| Crystal | System | Theory | Remark | Quadrupole coupling eQVzz/h of ¹⁴N [MHz] | Net spin on the atom (in its Voronoi cell) [electrons] |
|---|---|---|---|---|---|
| low quartz (SiO2) | N-N pair (N_{O}–N_{O}), charge -1, spin 1/2, about C1 symmetry, nucleus: N with 2 Si at 1.63 to 1.64 Å, part of the defect, 2.68 Å from the atom with the most spin | r2SCAN on HSE06 geometries | HSE06, which gave the structure, may spread the hole too far | -2.41 | 0.371 |